Calculated properties

Q: What does PBEsol give for SrCd5O6 (C2/m)?
A: The Hill shear modulus is 50.06 GPa, the Young's modulus (Voigt–Reuss–Hill average) is 133.3 GPa, the maximum zone-centre phonon frequency ω_max of the modelled cell is 452.5 cm⁻¹, the VRH Poisson's ratio is 0.331, the longitudinal wave velocity of the polycrystalline aggregate is 5.086 km/s and the v_t (polycrystal) is 2.555 km/s.

Q: What does PET-OMat-S (machine-learned potential) give for tetragonal AgCo₂Al₃ (No. 123)?
A: The E_form is -0.4 eV/atom.

Q: What does HSE06 give for hexagonal FrLuO₂ (No. 194)?
A: The calculated energy gap is 3.8 eV.

Q: What does optB86b-vdW give for MnCo4Ga3 (R-3m) (remark: doubtful: it includes the strain energy of another functional's geometry)?
A: The E_form is -0.3 eV/atom.